Simulation summary

Crystal; Case; Functional; Result
the gas-phase silylation Al(CH3CH(CH3)O)(CH3)2 + Si2H6 → Al(SiH3)(CH3)2 + SiH3OCH(CH3)2; -; ωB97M-V//ωB97X-D3(BJ); "Eckart-barrier tunneling enhancement factor at the highest saddle point at 100 °C 1; Eckart-barrier tunneling enhancement factor at the highest saddle point at 200 °C 1; Eckart-barrier tunneling enhancement factor at the highest saddle point at 300 °C 1; Eckart-barrier tunneling enhancement factor at the highest saddle point at 400 °C 1"
gas-phase reaction Ru(tmm)(CO)2 + Si(NH2)(OSiH3)3 → RuH(NHSi(OSiH3)3)(tmm)(CO)2; "second reactant: a molecular model of an amino group on oxide; surface modeled: silicon oxynitride; tmm: trimethylenemethane"; ωB97M-V//ωB97X-D3(BJ); "Eckart tunneling coefficient of the highest-lying TS along the singlet reaction path at 100 °C 1; Eckart tunneling coefficient of the highest-lying TS along the singlet reaction path at 200 °C 1; Eckart tunneling coefficient of the highest-lying TS along the singlet reaction path at 300 °C 1; Eckart tunneling coefficient of the highest-lying TS along the singlet reaction path at 400 °C 1"
gas-phase reaction HfI4 + N2H4 → Hf(NH2NH)I3 + HI; -; ωB97M-V//ωB97X-D3(BJ); "Eckart-barrier tunneling enhancement factor at the highest saddle point at 100 °C 1; Eckart-barrier tunneling enhancement factor at the highest saddle point at 200 °C 1; Eckart-barrier tunneling enhancement factor at the highest saddle point at 300 °C 1; Eckart-barrier tunneling enhancement factor at the highest saddle point at 400 °C 1"
Al(CH3)2Cl + SiH3N(CH3)2 → Al(N(CH3)2)(CH3)Cl + SiH3CH3 (ligand exchange, gas phase); -; ωB97M-V//ωB97X-D3(BJ); "Eckart-barrier tunneling enhancement factor at the highest saddle point at 100 °C 1.1; Eckart-barrier tunneling enhancement factor at the highest saddle point at 200 °C 1; Eckart-barrier tunneling enhancement factor at the highest saddle point at 300 °C 1; Eckart-barrier tunneling enhancement factor at the highest saddle point at 400 °C 1"
homogeneous gas reaction Zn(CH3)2 + OH → Zn(CH2)(CH3) + H2O (abstraction route); -; ωB97M-V//ωB97X-D3(BJ); "Eckart-barrier tunneling enhancement factor at the highest saddle point at 100 °C 1; Eckart-barrier tunneling enhancement factor at the highest saddle point at 200 °C 1; Eckart-barrier tunneling enhancement factor at the highest saddle point at 300 °C 1; Eckart-barrier tunneling enhancement factor at the highest saddle point at 400 °C 1"
gas-phase ligand exchange Pt(CH3)2(cod) + SiH2Cl2 → Pt(CH3)(cod)Cl + SiH2ClCH3; cod: 1,5-cyclooctadiene; ωB97M-V//ωB97X-D3(BJ); "Eckart-barrier tunneling enhancement factor at the highest saddle point at 100 °C 1; Eckart-barrier tunneling enhancement factor at the highest saddle point at 200 °C 1; Eckart-barrier tunneling enhancement factor at the highest saddle point at 300 °C 1; Eckart-barrier tunneling enhancement factor at the highest saddle point at 400 °C 1"
gas-phase formation of SiH3Cl and SiH2ClN(CH3)2 from SiH3N(CH3)2 and SiH2Cl2 via ligand exchange; -; ωB97M-V//ωB97X-D3(BJ); "Eckart-barrier tunneling enhancement factor at the highest saddle point at 100 °C 1; Eckart-barrier tunneling enhancement factor at the highest saddle point at 200 °C 1; Eckart-barrier tunneling enhancement factor at the highest saddle point at 300 °C 1; Eckart-barrier tunneling enhancement factor at the highest saddle point at 400 °C 1"
gas-phase abstraction Pt(MeCp)(CH3)3 + NH2 → Pt(MeCp)(CH2)(CH3)2 + NH3; -; ωB97M-V//ωB97X-D3(BJ); "Eckart-barrier tunneling enhancement factor at the highest saddle point at 100 °C 6.2; Eckart-barrier tunneling enhancement factor at the highest saddle point at 200 °C 3.2; Eckart-barrier tunneling enhancement factor at the highest saddle point at 300 °C 2.2; Eckart-barrier tunneling enhancement factor at the highest saddle point at 400 °C 1.8"
gas-phase reaction Al(CH3CH(CH3)O)(CH3)2 + SiF(OH)(OSiH3)2 → Al(OSiF(OSiH3)2)(CH3CH(CH3)O)(CH3) + CH4; "second reactant: a molecular model of a silanol beside a fluoride; surface modeled: silica"; ωB97M-V//ωB97X-D3(BJ); "Eckart-barrier tunneling enhancement factor at the highest saddle point at 100 °C 1; Eckart-barrier tunneling enhancement factor at the highest saddle point at 200 °C 1; Eckart-barrier tunneling enhancement factor at the highest saddle point at 300 °C 1; Eckart-barrier tunneling enhancement factor at the highest saddle point at 400 °C 1"
gas-phase ligand exchange Pt(MeCp)(CH3)3 + AlCl3 → Pt(CH3)3Cl + Al(MeCp)Cl2; -; ωB97M-V//ωB97X-D3(BJ); "Eckart-barrier tunneling enhancement factor at the highest saddle point at 100 °C 1; Eckart-barrier tunneling enhancement factor at the highest saddle point at 200 °C 1; Eckart-barrier tunneling enhancement factor at the highest saddle point at 300 °C 1; Eckart-barrier tunneling enhancement factor at the highest saddle point at 400 °C 1"
gas-phase formation of SiBr3Cl and SiH2BrCl from SiBr4 and SiH2Cl2 via ligand exchange; -; ωB97M-V//ωB97X-D3(BJ); "Eckart-barrier tunneling enhancement factor at the highest saddle point at 100 °C 1; Eckart-barrier tunneling enhancement factor at the highest saddle point at 200 °C 1; Eckart-barrier tunneling enhancement factor at the highest saddle point at 300 °C 1; Eckart-barrier tunneling enhancement factor at the highest saddle point at 400 °C 1"
gas-phase reaction TiCl4 + N2H4 → Ti(NH2NH)Cl3 + HCl; -; ωB97M-V//ωB97X-D3(BJ); "Eckart-barrier tunneling enhancement factor at the highest saddle point at 100 °C 1; Eckart-barrier tunneling enhancement factor at the highest saddle point at 200 °C 1; Eckart-barrier tunneling enhancement factor at the highest saddle point at 300 °C 1; Eckart-barrier tunneling enhancement factor at the highest saddle point at 400 °C 1"
gas-phase protolysis ScCp3 + HCOOH → Sc(HCOO)Cp2 + CpH; -; ωB97M-V//ωB97X-D3(BJ); "Eckart-barrier tunneling enhancement factor at the highest saddle point at 100 °C 1; Eckart-barrier tunneling enhancement factor at the highest saddle point at 200 °C 1; Eckart-barrier tunneling enhancement factor at the highest saddle point at 300 °C 1; Eckart-barrier tunneling enhancement factor at the highest saddle point at 400 °C 1"
homogeneous gas reaction SnCl4 + CH3 → SnCl3 + CH3Cl (abstraction route); -; ωB97M-V//ωB97X-D3(BJ); "Eckart-barrier tunneling enhancement factor at the highest saddle point at 100 °C 1.2; Eckart-barrier tunneling enhancement factor at the highest saddle point at 200 °C 1.1; Eckart-barrier tunneling enhancement factor at the highest saddle point at 300 °C 1.1; Eckart-barrier tunneling enhancement factor at the highest saddle point at 400 °C 1.1"
the gas-phase protolysis MoO2F2 + CH3OH → MoO2(CH3O)F + HF; -; ωB97M-V//ωB97X-D3(BJ); "Eckart-barrier tunneling enhancement factor at the highest saddle point at 100 °C 1.2; Eckart-barrier tunneling enhancement factor at the highest saddle point at 200 °C 1.1; Eckart-barrier tunneling enhancement factor at the highest saddle point at 300 °C 1.1; Eckart-barrier tunneling enhancement factor at the highest saddle point at 400 °C 1.1"
the gas-phase oxidative addition Ru(C2H5)Cp(CO) + CH3CH2I → Ru(C2H5)2CpI(CO); -; ωB97M-V//ωB97X-D3(BJ); "Eckart-barrier tunneling enhancement factor at the highest saddle point at 100 °C 1.1; Eckart-barrier tunneling enhancement factor at the highest saddle point at 200 °C 1.1; Eckart-barrier tunneling enhancement factor at the highest saddle point at 300 °C 1.1; Eckart-barrier tunneling enhancement factor at the highest saddle point at 400 °C 1"
the gas-phase ligand exchange IrF6 + TiCl4 → IrClF5 + TiCl3F; -; ωB97M-V//ωB97X-D3(BJ); "Eckart-barrier tunneling enhancement factor at the highest saddle point at 100 °C 1; Eckart-barrier tunneling enhancement factor at the highest saddle point at 200 °C 1; Eckart-barrier tunneling enhancement factor at the highest saddle point at 300 °C 1; Eckart-barrier tunneling enhancement factor at the highest saddle point at 400 °C 1"
the gas-phase protolysis PtCl2(CO)2 + CH3OH → Pt(CH3O)Cl(CO)2 + HCl; -; ωB97M-V//ωB97X-D3(BJ); "Eckart-barrier tunneling enhancement factor at the highest saddle point at 100 °C 1; Eckart-barrier tunneling enhancement factor at the highest saddle point at 200 °C 1; Eckart-barrier tunneling enhancement factor at the highest saddle point at 300 °C 1; Eckart-barrier tunneling enhancement factor at the highest saddle point at 400 °C 1"
gas-phase formation of Al(CH3)2I and SiH3I from AlH(CH3)2 and SiH2I2 via ligand exchange; -; ωB97M-V//ωB97X-D3(BJ); "Eckart-barrier tunneling enhancement factor at the highest saddle point at 100 °C 0.99; Eckart-barrier tunneling enhancement factor at the highest saddle point at 200 °C 0.99; Eckart-barrier tunneling enhancement factor at the highest saddle point at 300 °C 0.99; Eckart-barrier tunneling enhancement factor at the highest saddle point at 400 °C 0.99"
oxidative-addition pathway from Ir(acac)(CO)2 + CH3OH to IrH(CH3O)(acac)(CO)2 in the gas phase; acac: acetylacetonate; ωB97M-V//ωB97X-D3(BJ); "Eckart-barrier tunneling enhancement factor at the highest saddle point at 100 °C 4.7; Eckart-barrier tunneling enhancement factor at the highest saddle point at 200 °C 2.4; Eckart-barrier tunneling enhancement factor at the highest saddle point at 300 °C 1.7; Eckart-barrier tunneling enhancement factor at the highest saddle point at 400 °C 1.5"
gas-phase abstraction Ru(cymene)(tmm) + H → Ru(cyclo[C(CH(CH2)(CH3))CHCHC(CH3)CHCH])(tmm) + H2; cymene: p-cymene, tmm: trimethylenemethane; ωB97M-V//ωB97X-D3(BJ); "Eckart-barrier tunneling enhancement factor at the highest saddle point at 100 °C 3.8; Eckart-barrier tunneling enhancement factor at the highest saddle point at 200 °C 2.2; Eckart-barrier tunneling enhancement factor at the highest saddle point at 300 °C 1.7; Eckart-barrier tunneling enhancement factor at the highest saddle point at 400 °C 1.5"
gas-phase silylation reaction SiHCl3 + Si2H6 → SiH3SiHCl2 + SiH3Cl; -; ωB97M-V//ωB97X-D3(BJ); "Eckart-barrier tunneling enhancement factor at the highest saddle point at 100 °C 1; Eckart-barrier tunneling enhancement factor at the highest saddle point at 200 °C 1; Eckart-barrier tunneling enhancement factor at the highest saddle point at 300 °C 1; Eckart-barrier tunneling enhancement factor at the highest saddle point at 400 °C 1"
gas-phase silylation reaction MoO2F2 + SiH2Cl2 → MoO2(SiHCl2)F + HF; -; ωB97M-V//ωB97X-D3(BJ); "Eckart-barrier tunneling enhancement factor at the highest saddle point at 100 °C 2.1; Eckart-barrier tunneling enhancement factor at the highest saddle point at 200 °C 1.6; Eckart-barrier tunneling enhancement factor at the highest saddle point at 300 °C 1.4; Eckart-barrier tunneling enhancement factor at the highest saddle point at 400 °C 1.2"
the gas-phase silylation SnCl4 + SiH4 → Sn(SiH3)Cl3 + HCl; -; ωB97M-V//ωB97X-D3(BJ); "Eckart-barrier tunneling enhancement factor at the highest saddle point at 100 °C 3.6; Eckart-barrier tunneling enhancement factor at the highest saddle point at 200 °C 2; Eckart-barrier tunneling enhancement factor at the highest saddle point at 300 °C 1.6; Eckart-barrier tunneling enhancement factor at the highest saddle point at 400 °C 1.4"